Simulation summary

Q: What does r²SCAN give for Ba₅Zn₅In [No. 187]?
A: The width of hyperbolic range is 0.00 eV and the mean interband ε2 from 800 to 2500 nm is 32.

Task: estimate the GW (G₀W₀@HSE06) result for BaIr2O6 [P-31m].
Answer: calculated band gap 1.61 eV

Task: estimate the r²SCAN result for Sc₈CO₃N₄ [No. 166].
Answer: shear modulus 152 GPa, Young's modulus 363 GPa, Poisson ratio 0.20, density 4.34 g/cm³, hydrostatic bulk modulus 199 GPa and universal anisotropy index 0.00

Q: What does r²SCAN give for NiSi2P3 [Imm2]?
A: The reflectance (450 nm) is 47 %, the reflectance (550 nm) is 42 %, the reflectance (633 nm) is 38 % and the reflectance (650 nm) is 36 %.

Task: estimate the r²SCAN result for SrAuGa [No. 187].
Answer: states at the Fermi level per eV per atom of its element (Sr 4d) 0.36, states at the Fermi level per eV per atom of its element (Au 5d) 0.094, states at the Fermi level per eV per atom of its element (Ga 4s) 0.046 and states at the Fermi level per eV per atom of its element (Ga 4p) 0.94

Q: What does r²SCAN give for Tl₂SrTa₂O₇ [No. 139]?
A: The electron effective mass is 0.47 electron masses.

Q: What does r²SCAN give for LiTl₂Np₃O₁₂ [No. 166]?
A: The electron density of states mass is 18 m_e, the effective density of conduction states at 300 K is 2e+21 per cm³, the distance to the next conduction band is 0.00 eV, the hole mass is 2.3 m_e, the hole density of states mass is 2.3 m_e and the effective density of valence states at 300 K is 8.6e+19 per cm³.

Task: estimate the r²SCAN+rVV10 result for Sr3GaP3 [Cmce].
Answer: electron density of states mass 0.55 m_e, effective density of conduction states at 300 K 1e+19 per cm³, distance to the next conduction band 0.41 eV, hole mass 0.80 m_e, hole density of states mass 0.94 m_e and effective density of valence states at 300 K 2.3e+19 per cm³

Q: What does r²SCAN+rVV10 give for NiV₂Se₄S₂ [No. 12]?
A: The mean Bader charge (Ni) is 0.42 e, the mean Bader charge (V) is 1.44 e, the mean Bader charge (Se) is -0.49 e and the mean Bader charge (S) is -0.68 e.

Q: What does r²SCAN give for KSb₂O₄H₂Te₂ [No. 148]?
A: The energy above hull is 0.0 meV/atom, the cohesive energy is 3.55 eV/atom, the density is 4.75 g/cm³ and the formation energy with spin-orbit coupling is -1.128 eV/atom.

Task: estimate the r²SCAN result for AcZnSnH [No. 156].
Answer: mean Bader charge (Ac) 1.76 e, mean Bader charge (Zn) -0.02 e, mean Bader charge (Sn) -1.14 e and mean Bader charge (H) -0.60 e

Q: What does r²SCAN give for TlBiF₆ [No. 163]?
A: The electron effective mass is 0.95 electron masses.

Task: estimate the r²SCAN result for AcMg₂VN₄ [No. 31].
Answer: electron density of states mass 8.7 m_e, effective density of conduction states at 300 K 6.4e+20 per cm³, distance to the next conduction band 0.00 eV, hole mass 1.6 m_e, hole density of states mass 2.8 m_e and effective density of valence states at 300 K 1.2e+20 per cm³

Q: What does r²SCAN give for LiAc2RuO6 [C2/m]?
A: The electrons per atom (filled shells, O 2p) is 4.8 and the band centre from the valence band top (filled shells, O 2p) is -2.62 eV.

Q: What does r²SCAN give for the 119Sn Mössbauer resonance in Mg₃Ag₅Sn [No. 193]?
A: The isomer shift against CaSnO3 or SnO2 (Sn) is 2.22 mm/s.

Q: What does r²SCAN give for La₃SbO₇ [No. 2]?
A: The elastic constant (C45) is -4.7 GPa, the elastic constant (C46) is -5.1 GPa and the elastic constant (C56) is 8.2 GPa.

Q: What does r²SCAN+rVV10 give for C₂₄H₂₂Br₆N₄O₂Pt [No. 2]?
A: The electron density of states mass is 5.4 m_e, the effective density of conduction states at 300 K is 3.2e+20 per cm³, the distance to the next conduction band is 0.02 eV, the hole mass is 17 m_e, the hole density of states mass is 13 m_e and the effective density of valence states at 300 K is 1.1e+21 per cm³.

Task: estimate the r²SCAN+rVV10 result for Sr₃SnSe₄ [No. 123].
Answer: formation energy -1.89 eV per atom

Task: estimate the r²SCAN result for Sr3CaCu [P21/m].
Answer: plasma frequency 2.08 eV, rms Fermi velocity 3.18 ×10⁵ m/s, resistivity times mean free path 39.8 ×10⁻¹⁶ Ω m², lowest plasma frequency 1.92 eV, highest plasma frequency 2.30 eV and resistivity times mean free path along best axis 35.1 ×10⁻¹⁶ Ω m²

Q: What does r²SCAN give for Ca₂Cu₃Si₂ [No. 12]?
A: The resistivity times mean free path along worst axis is 26.8 ×10⁻¹⁶ Ω m².

Task: estimate the r²SCAN result for Ca₂Pt₃GaSi₄ [No. 115].
Answer: bulk modulus 124 GPa

Q: What does r²SCAN give for La₂PtAg [No. 11]?
A: The interband ε2 (0.5 eV) is 57, the interband ε2 (0.75 eV) is 35, the interband ε2 (1 eV) is 26, the interband ε2 (1.25 eV) is 21, the interband ε2 (1.5 eV) is 17 and the interband ε2 (2 eV) is 10.

Q: What does r²SCAN give for Hf₄NiCuP₂ [No. 6]?
A: The mean Bader charge (Hf) is 1.50 e, the mean Bader charge (Ni) is -1.39 e, the mean Bader charge (Cu) is -1.24 e and the mean Bader charge (P) is -1.68 e.

Q: What does r²SCAN give for MoIr₃Al₂ [No. 123]?
A: The mean Bader basin volume (Mo) is 13.0 Å³, the mean Bader basin volume (Ir) is 20.7 Å³ and the mean Bader basin volume (Al) is 4.0 Å³.